Si (silicon) (space group Fd3̄m, no. 227), Cu interstitial at the 90° Shockley partial dislocation, Burgers vector 1/6⟨112⟩, line along ⟨110⟩, glide plane (111), core structure: glide set, with the single-period reconstruction, one defect per 15.4 Å of line; dielectric-dependent r2SCAN hybrid on r2SCAN geometries (remark: the same calculation in r2SCAN missed its lab check; the clean core has a lower form, which was corrected for); binding energy to the dislocation (positive if they attract, charge +1): 0.41 eV